Calculated properties

We ran r²SCAN on Mg<sub>7</sub>Rh (R-3m, no. 166) and found that its width of the photon-energy range with hyperbolic dispersion is 0.00 eV and its mean interband ε″ (800–2500 nm) is 36.

When SrCuZn2 (R-3m) is calculated with r²SCAN, the width of the photon-energy range with hyperbolic dispersion is 0.00 eV and the mean interband ε″ (800–2500 nm) is 18.

We ran r²SCAN on Au<sub>6</sub>GaSb<sub>2</sub> (C2/m, no. 12) and found that its width of the photon-energy range with hyperbolic dispersion is 0.00 eV and its mean interband ε″ (800–2500 nm) is 61.

We ran r²SCAN on Au<sub>5</sub>Ga<sub>2</sub>Sr (Immm, no. 71) and found that its width of the photon-energy range with hyperbolic dispersion is 0.00 eV and its mean interband ε″ (800–2500 nm) is 41.

We ran r²SCAN on In<sub>2</sub>LuSn (P4/mmm, no. 123) and found that its width of the photon-energy range with hyperbolic dispersion is 0.00 eV and its mean interband ε″ (800–2500 nm) is 49.

We ran r²SCAN on Au<sub>4</sub>Ca<sub>3</sub>Zn<sub>4</sub> (Immm, no. 71) and found that its width of the photon-energy range with hyperbolic dispersion is 0.00 eV and its mean interband ε″ (800–2500 nm) is 42.

We ran r2SCAN+rVV10 on Ba3LaTe4 (Cmmm) and found that its width of the photon-energy range with hyperbolic dispersion is 0.00 eV and its mean interband ε″ (800–2500 nm) is 1.1.

When Sr2IrPtN (P4/mmm) is calculated with r²SCAN, the width of the photon-energy range with hyperbolic dispersion is 0.40 eV and the mean interband ε″ (800–2500 nm) is 20.

We ran r²SCAN on ErNi4P2 (P42/mnm) and found that its width of the photon-energy range with hyperbolic dispersion is 0.00 eV and its mean interband ε″ (800–2500 nm) is 41.

We ran r²SCAN on SrIr4In8 (I4/mmm) and found that its width of the photon-energy range with hyperbolic dispersion is 0.01 eV and its mean interband ε″ (800–2500 nm) is 39.

We ran r²SCAN on IrMgSrZn (R3m, no. 160) and found that its width of the photon-energy range with hyperbolic dispersion is 0.00 eV and its mean interband ε″ (800–2500 nm) is 24.

We ran r²SCAN on BiIn<sub>2</sub>Pd<sub>5</sub> (I4/mmm, no. 139) and found that its width of the photon-energy range with hyperbolic dispersion is 0.00 eV and its mean interband ε″ (800–2500 nm) is 38.